{"formula": "CuI", "case": "2D form", "xc": "r2SCAN+D3(BJ)", "heat of formation [eV atom⁻¹]": -0.28}
{"formula": "Li2Al3Ag3", "sg": "Pmmn", "case": "2 + 2 superlattice", "xc": "optB86b-vdW", "remark": "doubtful: it includes the strain energy of another functional's geometry", "heat of formation [eV atom⁻¹]": -0.16}
{"formula": "NbWCN", "sg": "#25", "xc": "AM05", "remark": "doubtful: it includes the strain energy of another functional's geometry", "heat of formation [eV atom⁻¹]": -0.71}
{"formula": "LiTaO3", "sg": "R-3c", "xc": "PBE", "remark": "doubtful: it includes the strain energy of another functional's geometry", "heat of formation [eV atom⁻¹]": -2.69, "observed": "LiTaO3 (hexagonal, R3c): formation enthalpy = -1419.2 kJ/mol, or -2.9418 eV/atom (298 K)"}
{"formula": "Sb3AlP4", "sg": "#25", "xc": "PBE", "heat of formation [eV atom⁻¹]": 0.02}
{"formula": "HfCl4", "sg": "#13", "xc": "r2SCAN+D3(BJ)", "heat of formation [eV atom⁻¹]": -2.16, "observed": "formation enthalpy = -991 kJ/mol"}
{"formula": "TiMo2RuC2", "sg": "#44", "xc": "PET-OMAD-S (machine-learned potential)", "heat of formation [eV atom⁻¹]": -0.20}
{"formula": "Cs2AgBi", "sg": "#63", "xc": "PET-MAD-S 1.6 (machine-learned potential)", "heat of formation [eV atom⁻¹]": -0.43}
{"formula": "In4AlGaAs4Sb2", "sg": "#156", "case": "superlattice with 1/1 periodicity", "xc": "PET-MAD-S 1.6 (machine-learned potential)", "heat of formation [eV atom⁻¹]": -0.35}
{"formula": "Fe2CoNiB4", "sg": "#6", "case": "superlattice with 2/2 periodicity", "xc": "LDA", "remark": "doubtful: it includes the strain energy of another functional's geometry", "heat of formation [eV atom⁻¹]": -0.48}
{"formula": "AlCNi3", "sg": "#221", "xc": "LAK", "remark": "doubtful: it includes the strain energy of another functional's geometry", "heat of formation [eV atom⁻¹]": -0.08}
{"formula": "ScGaAlN3", "sg": "I4mm", "xc": "PET-OMat-S (machine-learned potential)", "heat of formation [eV atom⁻¹]": -1.01}
{"formula": "CoNiCu", "sg": "#156", "xc": "r²SCAN", "remark": "doubtful: it includes the strain energy of another functional's geometry", "heat of formation [eV atom⁻¹]": 0.06}
{"formula": "Al2VSbO8", "sg": "#156", "case": "superlattice with 1/1 periodicity", "xc": "optB88-vdW", "heat of formation [eV atom⁻¹]": -2.23}
{"formula": "Al3PSbAs", "sg": "#25", "case": "superlattice with 1/1 periodicity", "xc": "PBEsol", "heat of formation [eV atom⁻¹]": -0.34}
{"formula": "Cd3SSe2", "sg": "#44", "xc": "RPBE", "remark": "doubtful: it includes the strain energy of another functional's geometry", "heat of formation [eV atom⁻¹]": -0.60}